First-principles data

Formula  Space group  System  Functional  Remark  Result
reaction Ni(acac)2* → Ni(acac)* + acac* on Al/Ni-terminated NiAl(110) precovered with 7.3 CH3 per nm²  -  1.64 nm² cell, acac: acetylacetonate  harmonic transition-state theory on optB88-vdW//rev-vdW-DF2  the same calculation in rev-vdW-DF2 missed its lab check on clean surfaces' barriers; the layer rearranges into a higher form than its reference, and a lower one may exist; getting through the layer probably has a higher barrier; DFT didn't follow the whole path; may be too fast, as any rise to the separated fragments isn't counted  log10 of the forward rate constant in s⁻¹ (200 °C) 9.9; log10 of the forward rate constant in s⁻¹ (300 °C) 10.4; log10 of the forward rate constant in s⁻¹ (400 °C) 10.7; log10 of the reaction probability per collision from the gas (300 °C, if the layer doesn't block it) 0.0
SiO2(101) (α-cristobalite, 4.9 single silanols/nm²)  -  band of the antisymmetric W-F stretch of F bonded to W (the lower in wavenumber of 2 such; one mode per cell) at the reacting site after the step O-SiMe3* + WF6 → O-WF5* + SiMe3F (earlier: SiMe3(NMe2) binds at O-H and loses NMe2 as HNMe2), 1.6 nm² supercell  PBEsol  not checked against measurements; the product may have lower forms; rough, from few k-points  infrared intensity (per cell, summed over both in-plane directions) 120 km/mol
Mo  No. 229  randomly distributed Pt_Mo substitutional defects, defect-to-lattice-site ratio 12.0:100  LDA on PBEsol geometries  -  density of states at the Fermi level 0.75 states/(eV atom)
polar orthorhombic (Pca21) Hf0.5Zr0.5O2 with Pr on 18.8% of the cation sites and compensating vacancies on 4.69% of the O sites  -  stress-free, one quasi-random Hf13Zr13Pr6O61 cell  r2SCAN  not checked against measurements; the polar phase is strongly distorted  lattice constant a 5.281 Å; lattice constant b 5.167 Å; lattice constant c 5.196 Å
amorphous In2O3 (a-In2O3)  -  O atom (bonded to 4 In; 2.85 Å from the defect) at interstitial H (charge +1; as a hydroxyl; nearest metals In at 2.5 Å, In at 2.6 Å, In at 2.7 Å, In at 2.8 Å and In at 2.9 Å)  HSE06 on r2SCAN geometries  such values missed their lab check; a learned potential made the glass  quadrupole coupling C_Q of ¹⁷O -0.45 MHz
amorphous In-Ga-Zn-O (In:Ga:Zn = 2:3:1)  -  O atom (neighbours Ga at 1.87 Å (which has 4 O), Ga at 1.88 Å (4 O), Ga at 1.92 Å (4 O); 2.9 Å from the defect) at an O vacancy (charge 0; the missing O was bonded to 1 In and 2 Ga; nearest metals Ga at 1.6 Å, In at 1.7 Å, Ga at 2.8 Å, Ga at 3.2 Å and Ga at 3.6 Å), broadening of 1 eV, energy axis shifted so the ZnO peak matches experiment  r2SCAN with half a core hole  not checked against measurements; a learned potential made the glass; includes a lasting rearrangement of the glass  peak cross-section of the O K-edge absorption (1st of 2 peaks) 1.41 Mb; peak cross-section of the O K-edge absorption (2nd of 2 peaks) 1.49 Mb
bare Cu(111)  -  surface Cu atom (bonded to 9 Cu, and to Sn of the adsorbate; level with the adsorbate-free surface's top heavy atom; one of 3 alike) beside reacted SnH4 (split into H2Sn (on Cu) and 2 × H (on Cu)), coverage 1.14 per nm²  r2SCAN on r2SCAN+rVV10 geometries  other products may be lower  Bader charge of Cu (ground state) -0.07 e; Bader charge of Cu (with the core hole, counting its charge) 0.44 e; range of the initial-state Cu 2p3/2 shifts over the like atoms (highest less lowest) 0.13 eV
bilayer of WSiGeN4 (N-Ge-N-W-N-Si-N from the bottom) on MoSi2N4 in AbBcBbA CbBaBbC stacking  -  site order bottom to top, uppercase = anion, coherently strained layers  LDA  not checked against measurements  valence band maximum relative to the vacuum above -4.930 eV; conduction band minimum relative to the vacuum above -3.406 eV
In2S3/In2S3 bilayer with α-In2Se3-type layers, octahedral sides outward and stacking sequence AcBbA BcCaB  -  out-of-plane pressure of 8 GPa, stacking labeled bottom to top, anions in uppercase  rev-vdW-DF2 with spin-orbit coupling  not checked against measurements; a layer's own planes slip at some shifts, so it may keep its form only by symmetry  valence band maximum relative to the vacuum above (at 0.38 of the way from Γ to M) -7.243 eV; share of the valence band maximum on layer 1 from the bottom 98 %; share of the valence band maximum on layer 2 from the bottom 2 %; conduction band minimum relative to the vacuum above (at Γ) -6.290 eV; share of the conduction band minimum on layer 1 from the bottom 41 %; share of the conduction band minimum on layer 2 from the bottom 59 %
monoclinic HfO2(001) on amorphous SiO2  -  O atom (bonded to 1 O at 1.44 Å and 2 Hf at 2.05 to 2.65 Å; 3.1 Å from the defect's centre; 0.3 Å into the monoclinic HfO2 from the interface) at Y on Hf's site (charge +1; 1.0 Å into the monoclinic HfO2 from the interface) in a stack  HSE06  one small model of the interface  intrinsic-atomic-orbital (IAO) charge of O (ground state) -0.39 e
the reaction CH3OH* → CH3O* + H* on Rh(111) precovered with 2.5 Me-amd per nm²  -  1.57 nm² cell, Me-amd: N,N'-dimethylacetamidinate  optB88-vdW//rev-vdW-DF2  the same calculation in rev-vdW-DF2 missed its lab check on clean surfaces' barriers; it binds differently on the clean surface; the clean surface's cell may differ in width  energy of the transition state less that on the clean surface, both relative to the gas -0.19 eV
amorphous ternary oxide containing indium and zinc in a mole ratio of 1 to 1  -  O atom (neighbours Zn at 1.94 Å (which has 4 O), Zn at 2.02 Å (4 O), In at 2.17 Å (6 O), In at 2.47 Å (4 O); 3.9 Å from the defect) at an O vacancy holding one H (charge -1; as H on metal; the missing O was bonded to 1 In and 2 Zn; nearest metals Zn at 1.7 Å, In at 1.9 Å, Zn at 2.0 Å, Zn at 3.1 Å and Zn at 3.4 Å)  r2SCAN  not checked against measurements; a learned potential made the glass; it may ionize in a larger cell; metals trap two of the electrons, and in HSE06 such forms are almost never as stable as charge +1; without the cell's charged background, about 0.2 eV higher per unit of positive charge; with the core hole its sign may differ  initial-state O 1s binding-energy shift (relative to its element's mean in the defect-free film) -0.33 eV; initial-state O 1s binding-energy shift (relative to the same atom without the defect) -0.43 eV
amorphous Ga-Zn oxide (Ga:Zn = 5:1)  -  O atom (bonded to 2 Ga and 1 Zn; 3.86 Å from the defect) at an O vacancy with one H 3.9 Å away (charge +1; as H on metal; the missing O was bonded to 3 Ga; the metals nearest to the vacant site are Ga at 1.8 Å, Ga at 2.1 Å, Ga at 2.4 Å, Ga at 2.9 Å and Ga at 3.2 Å)  r2SCAN  not checked against measurements; a learned potential made the glass; without the cell's charged background, about 0.2 eV higher per unit of positive charge; with the core hole its sign may differ  initial-state O 1s binding-energy shift (relative to its element's mean in the defect-free film) -0.16 eV; initial-state O 1s binding-energy shift (relative to the same atom without the defect) 0.10 eV
LaF3 surface with (0001) orientation  -  ligand transfer F* + B(CH3)3 → CH3* + BF(CH3)2, which hands CH3 to a top La atom (originally bonded to 9 F), surface unit cell of 1.33 nm²  transition-state theory on ωB97M-V//r2SCAN+rVV10  r2SCAN+rVV10 missed its lab check on barriers; a higher saddle may lie on the way; a lower path may exist; the barrier may be largely the molecule's release from another site; the products lie above the transition state; the saddle covers only a later part of the step  log10 of the rate of crossing the barrier in s⁻¹ (from the gas at 1 Torr, per free site, 150 °C) -15.1; log10 of the rate of crossing the barrier in s⁻¹ (from the gas at 1 Torr, per free site, 250 °C) -12.1; log10 of the rate of crossing the barrier in s⁻¹ (from the gas at 1 Torr, per free site, 350 °C) -10.1; log10 of the rate constant of crossing the barrier in s⁻¹ (from the adsorbed state, 150 °C) -9.8; log10 of the rate constant of crossing the barrier in s⁻¹ (from the adsorbed state, 250 °C) -5.3; log10 of the rate constant of crossing the barrier in s⁻¹ (from the adsorbed state, 350 °C) -2.2
aqueous oxidation of the Si-Ge bond of Si(OH)-Ge at a corner of a ten-atom cage cut from silicon and capped with H, as on a (111) face, with Si elsewhere (a cluster model of SiGe) by HO2⁻  -  extra explicit H2O: 3, etchant: 1 mol/L, reaction type: multistep oxidation  ωB97M-V/C-PCM//B3LYP-D4  this method missed its lab check; the change with temperature is unreliable; ωB97M-V's barriers for Ge and SiGe are far above those from measured etch rates  log10 of the Eyring rate per bond in s⁻¹ (80 °C, 1 mol/L of etchant) 6.6
Si3H8/CO-covered δ-Ni2Si(100) (b < a < c, Ni-terminated, 5.7 CO/nm²)  -  1.05 nm² surface supercell  r2SCAN+rVV10//rev-vdW-DF2  the same calculation in rev-vdW-DF2 missed its lab check on clean surfaces; the layer rearranges into a higher form than its reference, and a lower one may exist; it may split as it lands  adsorption energy (negative if bound) -1.68 eV
SiH2F2* → SiHF2* + H* on Si-terminated ZrSi2(021) (c < a < b)  -  -  rev-vdW-DF2  not checked against measurements  reaction energy (each species adsorbed separately) -1.12 eV
reaction Ni(CH2CHCH2)(Cp)* → Ni(CH2CHCH)(Cp)* + H* on Si-terminated NiSi2(111) precovered with 2.6 N(CH3)2 per nm²  -  1.15 nm² surface supercell  RPBE//rev-vdW-DF2  it binds differently on the clean surface  energy of the transition state less that on the clean surface, both relative to the gas 1.23 eV
(100)-oriented aluminum with 3.1 × 10¹⁴ chlorine atoms/cm² added to its bare surface  -  recoil ejection of AlCl from the surface, kick along the outward normal to the group fragment of 1 Al and 1 Cl as a whole with ligands that it shared with its neighbours, which has 6 Al-Al and 1 Cl-Al bonds to the surface and whose Al lies 3.98 Å below the highest atom, 1.27 nm² cell at 0 K, one trajectory after a recoil of 4.351 eV  r2SCAN molecular dynamics  -  magnetic moment within the fragment of 1 Al and 1 Cl's atomic spheres (at 15.17 fs) 0.00 μB; magnetic moment within the fragment of 1 Al and 1 Cl's atomic spheres (at 31.4 fs) 0.00 μB; magnetic moment within the fragment of 1 Al and 1 Cl's atomic spheres (at 49.19 fs) 0.00 μB; magnetic moment within the fragment of 1 Al and 1 Cl's atomic spheres (at 67.57 fs) 0.00 μB; magnetic moment within the fragment of 1 Al and 1 Cl's atomic spheres (at 93.01 fs) 0.00 μB; magnetic moment within the fragment of 1 Al and 1 Cl's atomic spheres (at 120.28 fs) 0.00 μB
Zn(OH)(H2O)2-OIn(OH)2(H2O) + HF2⁻ reaction in water (Zn-O cleavage, cluster model of In, Ga, Zn or Sn oxide, e.g. IGZO, ITO)  -  1 M etchant, 3 more waters treated explicitly, bond from the metal to the incoming group forms first  ωB97M-V/C-PCM//B3LYP-D4  this method missed its lab check; the metal has fewer neighbors than in many solids, so may react far more easily than its film; the metal may hold too few waters; ωB97M-V's barriers on metals are below measured ones; forms with a further bridge, which can be much lower, were left out  Gibbs energy barrier at 25 °C (largest rise from the reactants or any minimum reached first, even off the path) 29.4 kJ/mol; log10 of the Eyring rate per bond in s⁻¹ (25 °C, 1 mol/L of etchant) 7.6
4H-SiC(0001) with one OH on each top Si atom  -  reaction O-H* + SiH3(NiPr2) → O-SiH3* + HNiPr2 (first ligand exchange), surface cell area 0.98 nm²  transition-state theory on HSE06-D3(BJ)//r2SCAN+rVV10  r2SCAN+rVV10 missed its lab check on barriers; a higher saddle may lie on the way; a lower path may exist; on the hexagonally stacked one of this polytype's two terraces  log10 of the rate constant of crossing the barrier in s⁻¹ (from the adsorbed state, 100 °C) 4.3; log10 of the rate constant of crossing the barrier in s⁻¹ (from the adsorbed state, 200 °C) 6.0; log10 of the rate constant of crossing the barrier in s⁻¹ (from the adsorbed state, 300 °C) 7.1; log10 of the rate constant of crossing the barrier in s⁻¹ (from the adsorbed state, 400 °C) 7.9
amorphous ternary oxide containing indium and gallium in a mole ratio of 1 to 5  -  O atom (bonded to 1 In and 2 Ga; 2.96 Å from the defect) at an O vacancy (charge +2; the missing O was bonded to 1 In and 2 Ga; nearest metals Ga at 1.7 Å, Ga at 2.3 Å, In at 2.5 Å, Ga at 3.0 Å and Ga at 3.2 Å)  r2SCAN  such values missed their lab check; a learned potential made the glass  quadrupole coupling C_Q of ¹⁷O 5.80 MHz; field-gradient asymmetry η 0.75
amorphous ternary oxide containing gallium and zinc in a mole ratio of 1 to 2  -  H atom (neighbours Zn at 1.64 Å (which has 4 O), Zn at 1.66 Å (3 O); nearest O at 2.58 and 2.62 Å) at interstitial H (charge -1; as H on metal; nearest metals Zn at 1.6 Å, Zn at 1.7 Å, Zn at 2.3 Å, Zn at 2.5 Å and Ga at 2.9 Å)  LAK on r2SCAN geometries  such values missed their lab check, which had only other elements; a learned potential made the glass; usually not the lowest form at this charge  quadrupole coupling C_Q of ²H 0.074 MHz; field-gradient asymmetry η 0.32
Ti(CH3)Cl* → TiCl* + CH3* on Al3Ti(110) with Al termination and an Al(CH3) precoverage of 5.7 per nm²  -  1.4 nm² surface supercell  RPBE//rev-vdW-DF2  the layer has a lower arrangement that the search missed; the saddle has no imaginary mode on a rigid slab; the search may have missed a lower arrangement of the layer  activation barrier from the adsorbed reactant 0.70 eV; energy of the transition state less that on the clean surface, both relative to the gas 0.65 eV
bilayer of GaSe-type GaInS2 (S-In-Ga-S from the bottom) on GaSe-type GaInS2 (S-Ga-In-S from the bottom) midway between AbbA BaaB and AbbA CbbC stacking  -  site order: bottom to top, uppercase = anion  rev-vdW-DF2  not checked against measurements  energy relative to AbbA BaaB stacking 14.94 meV per unit cell; interlayer spacing between the facing atomic planes 3.116 Å
BN  No. 216  Mn_{B} center, charge -1, spin 5/2, about Td symmetry, nucleus: B with 4 N at 1.56 to 1.57 Å, 4.42 Å from the atom with the most spin, mean of 12 alike  HSE06  -  quadrupole coupling eQVzz/h of ¹¹B -0.14 MHz; net spin on the atom (in its Voronoi cell) 0.001 electrons
bare tetragonal SrTiO3(001), SrO-ended  -  ordered monolayer of the sulfonic acid C4H10O3S (R-SO3H → RSO3* + H*, R = butyl, H* on a surface anion), areal density 3.3 nm⁻², 1-molecule supercell  rev-vdW-DF2  -  number of gauche bonds in the tails 0 per cell; mean number of bonds to the surface 4 per molecule; mean bond length from the molecule's O to the surface's Sr 2.73 Å
bare ruthenium (0001) substrate  -  band of the skeletal bend at C bonded to O, Ru and W (mixed with the skeletal bend at W bonded to four C and four Ru; the lower in wavenumber of 2 such; one mode per cell) at the reacting site after the step W(CO)5* → W(CO)4* + CO* (earlier: W(CO)6 dissociates at its bond to CO), 1.0 nm² supercell  r2SCAN+rVV10  such values missed their lab check in r2SCAN+rVV10; the product may have lower forms  harmonic wavenumber 350 cm-1
NbSi2  No. 180  substrate-free layer, 0.79 nm thick, parallel to the (10-10) plane, 11-layer slab, Si-terminated on both sides, outermost Si–Si interlayer spacing 0.66 Å before relaxation, transport along [0001] at 300 K  PBEsol + non-self-consistent spin-orbit coupling on rescaled r2SCAN geometries  not checked against measurements  ballistic conductance per width (Fermi level shifted by -0.2 eV) 4.57 G₀/nm; ballistic conductance per width (Fermi level shifted by -0.1 eV) 2.84 G₀/nm; ballistic conductance per width (Fermi level shifted by +0.1 eV) 3.63 G₀/nm; ballistic conductance per width (Fermi level shifted by +0.2 eV) 3.68 G₀/nm
non-crystalline Si2N2O  -  reaction Si-N + CH3OH → Si-OCH3 + H-N of one molecule with one Si-N bond, one reaction site chosen for its low-lying saddle point, scissile bond 1.72 Å, target Si with a first shell of 1 O and 3 N, leaving N shared by 3 Si at 87° and 122° to the scissile bond  transition-state theory on r2SCAN+rVV10  not checked against measurements; a learned potential made the glass; the attacked bond doesn't fully break; no tunnelling or back reaction  log10 of the prefactor in s⁻¹ (including the zero-point term, 900 °C) 13.7
m-HfO2(-111) surface, modified from bare by replacing O with 2 Cl (0.8 nm⁻²)  -  recoil ejection of HfCl from the surface, kick along the outward normal to the entire HfCl group with the ligands it shares with neighbours, 6 Hf–O and 1 Cl–Hf surface bonds, Hf 2.45 Å beneath the top atom, cell area 1.31 nm², 0 K  RPBE on r2SCAN geometries  not checked against measurements  frozen-atom removal energy (to take neutral HfCl far away with every atom frozen) 18.88 eV
α-Al2O3  -  F_{O}–F_{O} pair, charge -1, spin 1/2, about C1 symmetry, nucleus: Al with 5 O at 1.89 to 2.07 Å, 2.61 Å from the atom with the most spin  PBEsol on HSE06 geometries  this charge is never the stable one  quadrupole coupling eQVzz/h of ²⁷Al -7.41 MHz; net spin on the atom (in its Voronoi cell) 0.173 electrons